WSiC2 in I-42d was studied in DFT (LDA), where its density of states within about 0.4 eV of the Fermi level equals 0.574 states/eV per atom.
Cr4CN3 in Cmmm was studied in DFT-PBEsol (remark: not the ground state), where its density of states within about 0.4 eV of the Fermi level equals 0.881 states/eV per atom, its spin polarisation near the Fermi level equals 40.74 % and its largest spin moment on one atom equals 1.810 μB.
CoNiGeSi in Pm was studied in DFT-PBEsol, where its density equals 7.403 g/cm³, its mean distance to the nearest neighbour equals 2.280 Å, its lattice constant a equals 5.240 Å, its lattice constant b equals 3.212 Å, its lattice constant c equals 5.820 Å and its β of the conventional cell equals 90.05 °.
Within HSE03, a 2D form of PbI2 (lead iodide) (two layers, parallel, I over a deeper I) is found to have an electron affinity of 3.7 eV.
A 2D form of SnS2 (tin disulfide) (two layers, parallel, S over Sn) was studied in DFT (LDA), where its theoretical band gap equals 1.2 eV.
Within PET-OMat-S (machine-learned potential), Ca2Mg2As2IBr in Pmm2 (2 + 2 superlattice) is found to have an energy of formation of -1.0 eV/atom.
the platinum palladium germanide Pt3PdGe4 in Pm was studied in DFT-PBEsol, where its density equals 12.66 g/cm³, its mean distance to the nearest neighbour equals 2.486 Å, its lattice constant a equals 5.737 Å, its lattice constant b equals 3.673 Å, its lattice constant c equals 6.111 Å and its β of the conventional cell equals 90.07 °.
A 2D form of indium gallium sulfide InGaS2 was studied in HSE06@PBE (remark: doubtful), where its electron affinity equals 4.2 eV.